Computed values

| crystal | functional | remark | specific grain boundary energy [J m-2] |
|---|---|---|---|
| Σ5 (430)/(100)[001] asymmetric tilt grain boundary in bcc Nb | PBEsol | the same calculation in r2SCAN missed its lab check; may depend on the cell's size | 1.340 |